1. Ru–O bond scission of RuO* to Ru* + O* over Ru(10-15): rev-vdW-DF2 Ru-O distance in the transition state (breaking bond) 2.85 Å, magnitude of the transition state's imaginary frequency (rigid slab) 199 cm-1, net Bader charge on the adsorbate in the transition state -0.83 e, zero-point correction to the forward barrier -0.02 eV